DFT results

α-cristobalite SiO2(101) with 4.9 Si-CH3 per nm², surface O atom (bonded to 2 Si, and to Al of the adsorbate; 1.5 Å below the adsorbate-free surface's top heavy atom) beside intact adsorbed AlMe2Cl, coverage 0.61 per nm²; r2SCAN ΔSCF on r2SCAN+rVV10 geometries (remark: its lab check passed, but had no case like this); O 1s core-level binding energy (CLBE, from the surface's pre-adsorption vacuum level, aligned to one measured peak) 537.86 eV; O 1s chemical shift referenced to the substrate's own O 1s line 1.03 eV; O 1s XPS shift due to initial-state effects, measured from the substrate's own peak 1.30 eV; ΔBE_final(O 1s) vs. substrate peak -0.27 eV